Computed values

Formula	Symmetry	System	Method	Remark	Result
bare Si(001)-2×1	-	band of the Si-B stretch of BH2 bonded to Si and Sn (one mode per cell) at the reacting site after the step BH3(g) → BH2* + H* (at the two atoms of one dimer (bare Si and bare Sn)), 2.4 nm² cell	rev-vdW-DF2	the product may have lower forms	⟨d⟩ of the stretching bonds 2.079 Å
monoclinic HfO2	P21/c, No. 14	Nb_Hf-H_i associate, charge 0, atom: Hf with 7 O at 2.03 to 2.26 Å, 3.5 Å from the defect	HSE06 ΔSCF on r2SCAN geometries	such values missed their lab check, which had only other elements; the frozen core may make Hf's shifts 10 to 20% too large	change in hafnium 4f binding energy from its perfect-crystal value -0.16 eV
the reaction CH3OH* → CH2OH* + H* on Ir(211) precovered with 12.8 F per nm²	-	1.09 nm² cell	harmonic transition-state theory on RPBE//rev-vdW-DF2	any barrier to entering the layer is left out	log10 of the reactive uptake coefficient at 300 °C, excluding site blocking by the layer -3.2
bare Rh(111)	-	Co atom (in C5H5Co; bonded to 5 C, and to 3 Rh of the surface) of the adsorbed product of the step Co(C5H5)(CO)* → Co(C5H5)* + CO* (earlier: CoCp(CO)2 dissociates at its bond to CO), coverage 1.01 per nm²	RPBE ΔSCF on r2SCAN+rVV10 geometries	its lab check passed, but had no case like this; may be in another magnetic state; its calibration, in a metal, may not carry over; the product may have lower forms; less sure for a transition metal in a compound	Co 2p3/2 core-level binding energy relative to EF (calibrated against one experimental peak) 778.32 eV
a-InGaO (In:Ga = 1:2)	-	Ga atom (bonded to 4 O at 1.84 to 1.90 Å), defect-free, quenched sample 6	HSE06 on r2SCAN geometries	such values missed their lab check; a learned potential made the glass	nuclear quadrupole coupling constant C_Q of ⁷¹Ga 13.2 MHz
Pt	Fm-3m, No. 225	substitutional Ti solute on the Pt site at a coherent (111) twin boundary	DFT-r2SCAN	this method missed its lab check; the reference site may not be converged	change in fault energy per 1% of sites, estimated for a dilute random solid solution -3.2 mJ/m²
[In(CN)(H2O)5]2+ in water	-	octahedral, singlet, ligand bound by 1 C; ligand, in any protonation state: cyanide	B3LYP-D4/C-PCM with 12 explicit outer waters	-	mean In–C_ligand bond distance 2.218 Å; ⟨r(In–OH2)⟩ 2.225 Å; number of hydrogen bonds donated to outer-sphere water molecules 9; number of HOH···solute hydrogen bonds from the outer waters 2
the gas-phase reaction HfCp2Cl2 + cyclo[CH2SiH2CH2SiH2] → Hf(CH2SiH2CH2SiH2(cyclo[CHCHCHCHCH]))CpCl2	-	second reactant: a molecular model of a carbosilane ring of two Si; surface modeled: a low-k organosilicate	transition-state theory with Eckart tunneling on ωB97M-V//ωB97X-D3(BJ)	not checked against measurements; another of the model's groups binds in the highest saddle, which may lie too low	log10(k∞/k_coll) at 100 °C -36.0; log10(k∞/k_coll) at 200 °C -29.8; log10(k∞/k_coll) at 300 °C -25.8; log10(k∞/k_coll) at 400 °C -22.9
InP	F-43m	recoiling P atom, bonded to 4 In, 144-atom cell at 0 K, kicked about 3° off [100], 52° from pointing at a bonded neighbour, on a line that passes 1.9 Å from the In atom 4.5 Å ahead, one trajectory after a recoil of 10.9 eV	DFT-r2SCAN	not checked against measurements	trajectory maximum of E_pot − E_pot(perfect crystal) 9.23 eV
amorphous H12Si108 (a-Si:H, 10 at.% H)	-	reaction Si-H + CH3OH → Si-OCH3 + H2 of one molecule with one Si-H bond, at one 1.49 Å bond picked for a low product, with the attacked Si bonded to 1 H and 3 Si, and the leaving H to 1 Si	r2SCAN+rVV10	barely checked against measurements; a learned potential made the glass; some cells of the glass have a lower form; probably about 0.2 eV too low, to judge by coupled cluster on molecules	ΔE‡ (relative to the separated gas molecule and glass) 1.17 eV
zinc-blende GaAs	F-43m	Si on As's site next to a vacancy of Ga, net spin 1 μB at charge -1 and 0 μB at charge -2	DD-r2SCAN	one charge is never the lowest (negative U); such values missed their lab check	luminescence band width at 0 K for capture of an electron by the defect with charge -1 0.11 eV; emission linewidth at 0 K for hole capture by the -2 charge state 0.08 eV
SiH2I on silicon-terminated CoSi2(111) with a pre-existing 1,4-diisopropyl-1,4-diazabutadiene (iPr-DAD) coverage of 0.7 per nm²	-	1.49 nm² cell, iPr-dad: 1,4-diisopropyl-1,4-diazabutadiene	optB88-vdW//rev-vdW-DF2	the same calculation in rev-vdW-DF2 missed its lab check on clean surfaces	reaction energy to form it from the gases SiH4, HI and H2 -1.99 eV